Calculations on (0001)-oriented wurtzite AlN between shorted (110)-oriented tungsten electrodes (8 cation planes thick, bcc W strained to fit the film, abrupt single-domain model, polarized from bottom to top, with one N vacancy in the layer of cation plane 3 from the bottom, one per 42 Å², neutral cell, planes counted from the interface that the polarization points away from) with r2SCAN+rVV10 (remark: not checked against measurements) yield a defect-induced band shift in cation layer 7 with respect to the Fermi level of -0.30 eV and a defect-induced band shift in cation layer 8 with respect to the Fermi level of -0.09 eV.